Computed values

We ran HSE06 on r2SCAN geometries on an O atom (bonded to 4 Zn; 2.82 Å from the defect) at an O vacancy holding one H (charge -1; as H on metal; the missing O was bonded to 4 Zn; nearest metals Zn at 1.1 Å, Zn at 1.6 Å, Zn at 2.2 Å, Zn at 3.2 Å and Zn at 3.3 Å) in amorphous In-Ga-Zn oxide (In:Ga:Zn = 1:1:4) (remark: such values missed their lab check; a learned potential made the glass; metals trap two of the electrons, and in HSE06 such forms are almost never as stable as charge +1; includes a lasting rearrangement of the glass; the sign means little, as η is near 1) and found that its ¹⁷O quadrupole coupling constant (C_Q) is 0.89 MHz. We ran HSE06 on r2SCAN geometries on an O atom (bonded to 1 In and 2 Ga; to 1 In and 3 Ga without the defect; 2.58 Å from the defect) at an O vacancy holding two H (charge +2; as one H on metal and a hydroxyl; the missing O was bonded to 1 In and 2 Ga; nearest metals Ga at 1.8 Å, Ga at 1.9 Å, In at 2.4 Å, Ga at 3.4 Å and In at 3.8 Å) in amorphous InGaO_x (In/Ga = 1/1) (remark: such values missed their lab check; a learned potential made the glass) and found that its ¹⁷O quadrupole coupling constant (C_Q) is 4.03 MHz. When an O atom (bonded to 1 In and 2 Ga; 2.69 Å from the defect) at an O vacancy holding two H (charge 0; as two H on metals; the missing O was bonded to 2 In, 1 Ga and 1 Zn; nearest metals Ga at 1.7 Å, Zn at 2.1 Å, In at 2.5 Å, In at 2.8 Å and Ga at 2.9 Å) in low-density a-InGaZnO4 (ρ = 5.53 g/cm³) is calculated with HSE06 on r2SCAN geometries (remark: such values missed their lab check; a learned potential made the glass), the ¹⁷O quadrupole coupling constant (C_Q) is 6.41 MHz. We ran LAK on r2SCAN geometries on an O atom (bonded to 2 Ga and 1 Zn; to 2 Ga and 2 Zn without the defect; 2.89 Å from the defect) at an O vacancy holding one H (charge -1; as H on metal; the missing O was bonded to 2 Ga and 1 Zn; nearest metals Ga at 1.3 Å, Ga at 2.0 Å, Zn at 2.1 Å, Ga at 3.1 Å and Ga at 3.3 Å) in amorphous GaZnO_x (Ga/Zn = 2/1) (remark: such values missed their lab check; a learned potential made the glass; metals trap two of the electrons, and in HSE06 such forms are almost never as stable as charge +1; the sign means little, as η is near 1) and found that its ¹⁷O quadrupole coupling constant (C_Q) is 4.19 MHz. We ran r²SCAN on an O atom (bonded to 3 In and 1 Ga; 3.45 Å from the defect) at an O vacancy holding two H (charge +2; as one H on metal and a hydroxyl; the missing O was bonded to 2 In and 2 Zn; nearest metals Zn at 1.9 Å, In at 2.2 Å, In at 2.2 Å, Zn at 2.6 Å and Zn at 3.5 Å) in amorphous In-Ga-Zn oxide (In:Ga:Zn = 2:1:1) (remark: such values missed their lab check; a learned potential made the glass) and found that its ¹⁷O quadrupole coupling constant (C_Q) is -3.15 MHz and its EFG asymmetry parameter η is 0.14. We ran r²SCAN on an O atom (bonded to 2 In and 1 Ga; 3.31 Å from the defect) at an O vacancy holding one H (charge +1; as H on metal; the missing O was bonded to 1 In and 3 Zn; nearest metals Zn at 2.0 Å, In at 2.1 Å, Zn at 2.4 Å, Zn at 2.5 Å and Zn at 3.4 Å) in amorphous indium gallium zinc oxide with an atomic ratio of In:Ga:Zn = 3:1:2 (remark: such values missed their lab check; a learned potential made the glass) and found that its ¹⁷O quadrupole coupling constant (C_Q) is 4.83 MHz and its EFG asymmetry parameter η is 0.26. We ran r²SCAN on an O atom (bonded to 2 In and 2 Zn; to 1 In and 2 Zn without the defect; 2.83 Å from the defect) at an O vacancy holding one H (charge -1; as H on metal; the missing O was bonded to 2 In and 2 Zn; nearest metals In at 2.2 Å, In at 2.2 Å, Zn at 2.5 Å, Zn at 2.9 Å and Zn at 3.0 Å) in amorphous indium gallium zinc oxide with an atomic ratio of In:Ga:Zn = 2:1:2 (remark: such values missed their lab check; a learned potential made the glass; it may ionize in a larger cell; metals trap two of the electrons, and in HSE06 such forms are almost never as stable as charge +1; includes a lasting rearrangement of the glass) and found that its ¹⁷O quadrupole coupling constant (C_Q) is -1.77 MHz and its EFG asymmetry parameter η is 0.73. When an O atom (bonded to 1 In, 1 Ga and 2 Zn; 3.73 Å from the defect) at interstitial H (charge +1; as a hydroxyl; nearest metals Zn at 2.3 Å, In at 2.5 Å, Zn at 2.6 Å, In at 2.7 Å and Zn at 3.2 Å) in amorphous In-Ga-Zn oxide (In:Ga:Zn = 1:1:2) is calculated with LAK on r2SCAN geometries (remark: such values missed their lab check; a learned potential made the glass), the ¹⁷O quadrupole coupling constant (C_Q) is -1.49 MHz.